{"formula": "zinc indium gallium oxide ZnInGaO4", "sg": "R3m, rhombohedral", "case": "Rh on the In site (Rh_In), ordered supercell, charge state 0, 1E+20 defects/cc, isotropic average", "xc": "r2SCAN + T-matrix and Boltzmann transport", "remark": "this method missed its lab check; the real, disordered material conducts heat much less well", "lattice thermal conductivity at 300 K with defect scattering from the mass difference only [W/(m K)]": 23.9, "lattice thermal conductivity at 300 K with defect scattering from force-constant changes only [W/(m K)]": 23.0}
{"formula": "4H-SiC", "case": "Cl on the C site (Cl_C), 4H polytype, C(h) site, neutral charge state, 1 unpaired electron, defect concentration 1×10²⁰ cm⁻³, directionally averaged", "xc": "r2SCAN + T-matrix and Boltzmann transport", "remark": "this method missed its lab check; leaves out scattering by the defect's spin or reorientation", "phonon thermal conductivity k_ph at 300 K for a Casimir length of 20 nm [W/(m K)]": 23.4, "phonon thermal conductivity k_ph at 300 K for a Casimir length of 100 nm [W/(m K)]": 48.3, "phonon thermal conductivity k_ph at 300 K for a Casimir length of 1000 nm [W/(m K)]": 96.7}
{"formula": "α-Ga2O3", "case": "Mg interstitial defect (Mg_i), defects of charge +2 at 1×10²⁰ cm⁻³, no scattering by free electrons or holes, mean over crystal directions", "xc": "PBEsol (partly with r2SCAN force constants) + T-matrix and Boltzmann transport", "remark": "the same calculation in r2SCAN missed its lab check on dopants that give free carriers; the defect's scattering is probably a little low", "phonon thermal conductivity k_ph at 300 K for a Casimir length of 20 nm [W/(m K)]": 4.86, "phonon thermal conductivity k_ph at 300 K for a Casimir length of 100 nm [W/(m K)]": 7.10, "phonon thermal conductivity k_ph at 300 K for a Casimir length of 1000 nm [W/(m K)]": 10.3}